Within optPBE-vdW, β-Ta2N (ε_[1-100] = -2.4%, uniaxial) (remark: doubtful) is found to have an energy relative to the unstrained cell of 7.951 meV/atom.
BaCuSb [P6_3/mmc] ((10-10) biaxial strain, ε∥ = +1.5%, ε⊥ = 0) was studied in CHGNet 0.3.0+D3(BJ) (machine-learned potential), where its energy relative to the unstrained cell equals 4.296 meV/atom and its mean in-plane stress, positive in tension equals 1.527 GPa.
Within DFT (PBEsol), Sr2TaNO3 [Immm] ((001) biaxial strain, ε = +3%) is found to have an energy relative to the unstrained cell of 23.38 meV/atom and a mean in-plane stress, positive in tension of 8.323 GPa.
Within vdW-DF-C09, Nb ([110], [001] shear strain component = +5.4%) (remark: doubtful: differences from other cells or methods may come from unequal k-meshes, smearings or other settings) is found to have an energy relative to the unstrained cell of 2.518 meV/atom and a shear stress of 1.083 GPa.
Within PET-OMat-S (machine-learned potential), AuCu5 [Pmmn] (ε_[001] = -1.5%, uniaxial) is found to have an energy relative to the unstrained cell of 1.031 meV/atom and a uniaxial stress, positive in tension of -1.773 GPa.
Within rev-vdW-DF2, In2Al2STe3 [P3m1] ((0001) biaxial strain, ε∥ = +2%, ε⊥ = 0) is found to have an energy relative to the unstrained cell of 5.954 meV/atom and a mean in-plane stress, positive in tension of 1.479 GPa.
Within PET-OMat-S (machine-learned potential), ordered Sn1.25Si0.75Pb [P3m1] ((11-20) biaxial strain, ε∥ = +3%, ε⊥ = 0) is found to have an energy relative to the unstrained cell of 15.31 meV/atom and a mean in-plane stress, positive in tension of 2.209 GPa.
Within SevenNet-0 (machine-learned potential), Ag2CuAu9 [C2/m] ((100) biaxial strain, ε = +0.75%) is found to have an energy relative to the unstrained cell of 0.418 meV/atom and a mean in-plane stress, positive in tension of 0.509 GPa.
Within r2SCAN meta-GGA, In3Al2As2Sb3 [R3m] ((0001) biaxial strain, ε∥ = -3%, ε⊥ = 0) is found to have an energy relative to the unstrained cell of 22.41 meV/atom and a mean in-plane stress, positive in tension of -4.218 GPa.
Co2NiAl [Fm-3m] (+1.6% strain along [111], no Poisson relaxation) was studied in MEAM (force field), where its energy relative to the unstrained cell equals 3.350 meV/atom and its uniaxial stress, positive in tension equals 5.770 GPa.
In2TaNbO8 [P2] (+2.4% biaxial strain in the (010) plane, other dimensions held) was studied in DFT (PBEsol) (remark: doubtful), where its energy relative to the unstrained cell equals 16.39 meV/atom.
Within PET-MAD-S 1.6 (machine-learned potential), Cu2O [Imma] ((010) biaxial strain, ε∥ = +1%, ε⊥ = 0) (remark: doubtful: it relaxed to a cell whose proportions differ from the given one's by over 8%) is found to have an energy relative to the unstrained cell of 0.982 meV/atom and a mean in-plane stress, positive in tension of 1.275 GPa.
Within SevenNet-0 (machine-learned potential), CaN6 [Fddd] ((100) biaxial strain, ε = -3.6%) is found to have an energy relative to the unstrained cell of 7.270 meV/atom and a mean in-plane stress, positive in tension of -2.379 GPa.
Within DFT (PBEsol), HfSn2TiS8 [C2/m] ((001) biaxial strain, ε = +3.6%) is found to have an energy relative to the unstrained cell of 14.59 meV/atom and a mean in-plane stress, positive in tension of 2.874 GPa.
Cu3AgTiTe4 [I222] ((001) biaxial strain, ε∥ = -2.4%, ε⊥ = 0) was studied in DFT (PBEsol), where its energy relative to the unstrained cell equals 12.31 meV/atom and its mean in-plane stress, positive in tension equals -3.510 GPa.
CuAgCdGeSe2Te2 [P1] (ε_[010] = +2%, uniaxial) was studied in r2SCAN meta-GGA, where its energy relative to the unstrained cell equals 1.096 meV/atom and its uniaxial stress, positive in tension equals 0.670 GPa.
Within DFT (PBEsol), Ge3SeTe2 [Pmmn] (ε_[100] = +2.4%, uniaxial) is found to have an energy relative to the unstrained cell of 3.508 meV/atom and a uniaxial stress, positive in tension of 1.996 GPa.
Within PBEsol+D3, La2AsN [P4/mmm] (ε_[110] = +2.4%, uniaxial) is found to have an energy relative to the unstrained cell of 6.914 meV/atom and a uniaxial stress, positive in tension of 3.923 GPa.
Within DFT (PBEsol), In2GaAlSb2As2 [Cm] (ε_[001] = -1.6%, uniaxial) is found to have an energy relative to the unstrained cell of 1.683 meV/atom and a uniaxial stress, positive in tension of -1.135 GPa.
Within PET-OMat-S (machine-learned potential), Cu4LiAl [C2/m] (ε_[001] = +2%, uniaxial) is found to have an energy relative to the unstrained cell of 1.121 meV/atom and a uniaxial stress, positive in tension of 1.335 GPa.
IrNi5 [P-62m] ((0001) biaxial strain, ε = +0.75%) was studied in MACE-MPA-0 (machine-learned potential), where its energy relative to the unstrained cell equals 1.811 meV/atom and its mean in-plane stress, positive in tension equals 3.271 GPa.
GaIn5As3Sb3 [Pmm2] (+3.6% uniaxial strain along [100]) was studied in DFT (PBEsol), where its energy relative to the unstrained cell equals 7.264 meV/atom and its uniaxial stress, positive in tension equals 2.098 GPa.
Within r2SCAN meta-GGA, Ag3Zn6Ga2BO12 [I222] ((010) biaxial strain, ε∥ = +2.25%, ε⊥ = 0) is found to have an energy relative to the unstrained cell of 11.49 meV/atom and a mean in-plane stress, positive in tension of 6.724 GPa.
Within rigid-ion Morse (force field), MgSiO3 post-perovskite ((001) biaxial strain, ε∥ = -3%, ε⊥ = 0) is found to have an energy relative to the unstrained cell of 28.31 meV/atom and a mean in-plane stress, positive in tension of -18.92 GPa.